Computed values

Ba2Bi2O7 (No. 12) by r2SCAN (remark: doubtful) → harmonic mean of the directional hole effective masses 2.386 mₑ
Na4SO5 (I4) by r2SCAN → atomic volume 11.6 A^3/atom
MgHfNi4 (No. 216) by SevenNet-l3i5 (machine-learned potential) → atomic volume 13.3 A^3/atom
Sn3Ge7Si2 (No. 8), (010) plane strained biaxially by +2% by r2SCAN → electronic density of states near the Fermi level (within about 0.4 eV) 0.131 states/eV per atom, energy relative to the unstrained structure 8.980 meV atom⁻¹, ⟨σ∥⟩ (tension positive) 2.727 GPa
SrYMg4Co2 (No. 38) by PBEsol → atomic volume 21.2 A^3/atom
C4H12CuN2O4 (No. 14) by HSE06+D3 → longest Cu bond length in the first coordination shell 2.012 Å
Zr2TiV6Mn3 (No. 71), [001] axis strained uniaxially by +0.5% by BLYP → theoretical bandgap 0.00 eV
ordered Sn0.2Ge0.8Se (No. 12), +1% [100] uniaxial strain, lateral dimensions fixed by PBEsol → energy relative to the unstrained structure 0.641 meV atom⁻¹, stress along the uniaxial loading direction (positive for tension) 1.021 GPa
Hf5W2 (No. 166) by HISS → theoretical bandgap 0.00 eV
EuCoZn3 (Pm-3m) by PBEsol → magnetic moment 1.38 μ_B/atom
NaBiTi2O6 (No. 15) by MACE-MPA-0 (machine-learned potential) → lowest zone-center optical phonon frequency (negative if imaginary) 31.23 cm⁻¹
L12 PtCo3 by PBEsol → magnetic moment 1.39 μ_B/atom
Ba2PtPdSi4 (Amm2) by MACE-MPA-0 (machine-learned potential) → atomic volume 22.6 A^3/atom
W3Al (No. 123) by LDA → electronic density of states near the Fermi level (within about 0.2 eV) 0.781 states/eV per atom
TaPd6Zn (No. 123), at p = 3 GPa by r2SCAN → ΔV/V0 -1.494 %
Ba2UMgS6 (Fm-3m) by HSE06 (remark: doubtful: it includes the strain energy of another functional's geometry) → formation energy from the elements -1.82 eV/atom